Computed values

InAgO (Cmme)
functional: PBEsol
calculated density: 7.400 g/cc
mean distance to the closest neighbouring atom: 2.154 angstrom
lattice constant a: 6.899 angstrom
average of the 2 shortest interatomic distances from the Ag site: 2.107 angstrom

Al (Fm-3m)
functional: PBE
calculated density: 2.733 g/cc
mean distance to the closest neighbouring atom: 2.851 angstrom
lattice constant a: 4.033 angstrom
average of the 12 shortest interatomic distances from the Al site: 2.851 angstrom
lab value: density = 2.7 g/cm³ (cast), a = 4.05 Å (fcc, 298 K, X-ray diffraction)